Computed values

Task: estimate the SCAN+rVV10 result for YLaTe₂O₂ (space group Aea2) (remark: doubtful: it includes the strain energy of another functional's geometry).
Answer: ΔHf -2.60 eV/atom

Task: estimate the MS-PBEl result for Cd₂Pb₂SnS₅ (space group Cm) (remark: doubtful: it includes the strain energy of another functional's geometry).
Answer: ΔHf -0.40 eV/atom

Task: estimate the DFT (r2SCAN) result for Au₂Sr₄O (space group I4/mmm).
Answer: ΔHf -1.29 eV/atom

Task: estimate the r2SCAN+D3(BJ) result for CuCa₂O₂Cl₂ (space group I4/mmm) (remark: doubtful: it includes the strain energy of another functional's geometry).
Answer: ΔHf -2.38 eV/atom

Task: estimate the BEEF-vdW result for SnAu₂SrS₄ (space group I222).
Answer: ΔHf -0.78 eV/atom

Task: estimate the DFT-PBEsol result for ZrNiGeAs (space group P4/nmm).
Answer: ΔHf -0.78 eV/atom

Task: estimate the DFT-PBEsol result for PbSnCd₂As₂Sb₂ (space group P1).
Answer: ΔHf 0.03 eV/atom

Task: estimate the hybrid DFT (HSE06) result for Sc₅S₆ (space group C2/m) (remark: doubtful: it includes the strain energy of another functional's geometry).
Answer: ΔHf -2.15 eV/atom

Task: estimate the SevenNet-l3i5 (machine-learned potential) result for Mo₃CrC₂ (space group Fmm2).
Answer: ΔHf 0.10 eV/atom

Task: estimate the hybrid DFT (HSE06) result for CaMgTi2O6 (space group Pmn21).
Answer: ΔHf -3.17 eV/atom

Q: What does DFT-PBEsol give for MoPbO4 (space group I41md)?
A: The ΔHf is -1.62 eV/atom.
Measurements on MoPbO4 (wulfenite, I41/a) find a formation enthalpy of -1051.9 kJ/mol (298.15 K).

Task: estimate the MACE-MPA-0 (machine-learned potential) result for CuAsO₄ (space group C2/c).
Answer: ΔHf -0.99 eV/atom

Task: estimate the DFT (LDA) result for NaAgF2 (space group R-3m) (remark: doubtful: it includes the strain energy of another functional's geometry).
Answer: ΔHf -1.92 eV/atom

Task: estimate the DFT-PBEsol result for AgAsO3 (space group R-3).
Answer: ΔHf -0.91 eV/atom

Q: What does mBEEF give for Mn₂As (space group F4̄3m) (remark: doubtful: it includes the strain energy of another functional's geometry)?
A: The ΔHf is 0.18 eV/atom.

Q: What does PET-MAD-S 1.6 (machine-learned potential) give for Zr3Ti2N5 (space group Immm)?
A: The ΔHf is -1.93 eV/atom.